First-principles data

a single adsorbed Ir atom on Ir(111) surface-alloyed with Ga to 25% of the top layer was studied in transition-state theory on PBEsol with r²SCAN+rVV10's prefactor (remark: not checked against measurements; the added element's arrangement is assumed), where its hop frequency per pathway in the easiest direction at 25 °C equals 1.5e+06 s⁻¹, its hop frequency per pathway in the easiest direction at 100 °C equals 2.8e+07 s⁻¹, its hop frequency per pathway in the easiest direction at 250 °C equals 7.9e+08 s⁻¹ and its hop frequency per pathway in the easiest direction at 400 °C equals 5e+09 s⁻¹. Within transition-state theory on RPBE with r²SCAN+rVV10's prefactor, an individual Zr atom on the (110) surface of Mo (remark: the same calculation in r2SCAN+rVV10 missed its lab check on barriers) is found to have a hop frequency per pathway in the easiest direction at 25 °C of 4.3e+07 s⁻¹, a hop frequency per pathway in the easiest direction at 100 °C of 3.6e+08 s⁻¹, a hop frequency per pathway in the easiest direction at 250 °C of 4.1e+09 s⁻¹ and a hop frequency per pathway in the easiest direction at 400 °C of 1.6e+10 s⁻¹. a single Cu adatom on Cu(111) with a quarter monolayer of N was studied in transition-state theory on RPBE with r²SCAN+rVV10's prefactor (remark: not checked against measurements; the added element's arrangement is assumed), where its hop frequency per pathway in the easiest direction at 25 °C equals 9.7 s⁻¹, its hop frequency per pathway in the easiest direction at 100 °C equals 2400 s⁻¹, its hop frequency per pathway in the easiest direction at 250 °C equals 1.2e+06 s⁻¹ and its hop frequency per pathway in the easiest direction at 400 °C equals 4e+07 s⁻¹. Within transition-state theory on PBEsol with r²SCAN+rVV10's prefactor, a single Cu adatom on W(110) with Sb in a quarter of its top layer (remark: not checked against measurements; the added element's arrangement is assumed) is found to have a hop frequency per pathway in the easiest direction at 25 °C of 0.39 s⁻¹, a hop frequency per pathway in the easiest direction at 100 °C of 150 s⁻¹, a hop frequency per pathway in the easiest direction at 250 °C of 140000 s⁻¹ and a hop frequency per pathway in the easiest direction at 400 °C of 6.3e+06 s⁻¹. Within transition-state theory on rev-vdW-DF2 with r²SCAN+rVV10's prefactor, a lone zinc adatom on monolayer MoS₂ (remark: the same calculation in r2SCAN+rVV10 missed its lab check on barriers; only a scale, as the barrier is under 3 kT) is found to have a hop frequency per pathway in the easiest direction at 25 °C of 4.9e+11 s⁻¹, a hop frequency per pathway in the easiest direction at 100 °C of 5.3e+11 s⁻¹, a hop frequency per pathway in the easiest direction at 250 °C of 5.8e+11 s⁻¹ and a hop frequency per pathway in the easiest direction at 400 °C of 6.1e+11 s⁻¹. Within transition-state theory on r²SCAN+rVV10 with PBEsol's prefactor, a single Zr adatom on Zr(0001) (remark: this method missed its lab check on barriers; the slab's magnetism may be an artefact; only a scale, as the barrier is under 3 kT) is found to have a hop frequency per pathway in the easiest direction at 100 °C of 1.2e+11 s⁻¹, a hop frequency per pathway in the easiest direction at 250 °C of 2.5e+11 s⁻¹ and a hop frequency per pathway in the easiest direction at 400 °C of 3.6e+11 s⁻¹. Within transition-state theory on r²SCAN+rVV10 with PBEsol's prefactor, a single Ir adatom on Ru(10-10) (remark: this method missed its lab check on barriers; the slab's magnetism may be an artefact) is found to have a hop frequency per pathway in the easiest direction at 25 °C of 410 s⁻¹, a hop frequency per pathway in the easiest direction at 100 °C of 49000 s⁻¹, a hop frequency per pathway in the easiest direction at 250 °C of 1.1e+07 s⁻¹ and a hop frequency per pathway in the easiest direction at 400 °C of 2.3e+08 s⁻¹. Within transition-state theory on RPBE with PBEsol's prefactor, an isolated W adatom on a pseudomorphic Ru monolayer on Rh(111) (remark: not checked against measurements; the added element's arrangement is assumed) is found to have a hop frequency per pathway in the easiest direction at 25 °C of 4400 s⁻¹, a hop frequency per pathway in the easiest direction at 100 °C of 250000 s⁻¹, a hop frequency per pathway in the easiest direction at 250 °C of 2.5e+07 s⁻¹ and a hop frequency per pathway in the easiest direction at 400 °C of 3.1e+08 s⁻¹.